densified amorphous SiO2, one HF molecule, at one cell's bottleneck, in a ring of 10 Si and 10 O atoms, centred 1.87 Å from the nearest atom of the undisturbed glass, closest contact H to O 1.58 Å / r2SCAN+rVV10 (remark: the glass is a bond-switching model) / length of the activated jump: 4.4 angstrom / net displacement of the most displaced host atom in the barrier-crossing event: 0.2 angstrom / single-jump E_a from the less stable side (coarser settings): 0.88 eV / energy barrier for that single jump from its lower-energy side at coarser settings: 1.06 eV